Antimony-site germanium (Ge_Sb) in Sb2STe2 [R-3m] (1 out of 14) was studied in r²SCAN+D3(BJ), where its calculated widest gap in the density of states around EF equals 0.326 eV and its calculated HOMO-LUMO gap equals 0.000 eV.